Calculated properties

We ran r2SCAN meta-GGA on an added nitrogen atom in amorphous Al60Ti40 (in one cell, at the highest saddle of the easiest endless path, with nearby atoms Al 1.90, Al 1.95, Ti 1.95, Ti 2.18 Å away) (remark: a learned potential made the glass) and found that its Bader charge of N is -2.07 e, its rough partial volume of N is 4.3 Å³, its change in the cell's magnetic moment on adding N is -1.49 μB and its largest displacement of a host atom (one of Al) is 0.62 Å.